First-principles data

When a Zn atom (bonded to 4 O; 2.46 Å from the defect) at interstitial H (charge -1; as a hydroxyl; nearest metals Zn at 2.5 Å, In at 2.7 Å, Ga at 2.9 Å, In at 3.0 Å and In at 3.0 Å) in amorphous InGaZnO4 generated with a cooling rate of 270 K/ps is calculated with LAK on r2SCAN geometries (remark: such values missed their lab check; a learned potential made the glass; it may ionize in a larger cell; metals trap two of the electrons, and in HSE06 such forms are almost never as stable as charge +1), the ⁶⁷Zn quadrupolar coupling constant C_Q is -20.4 MHz.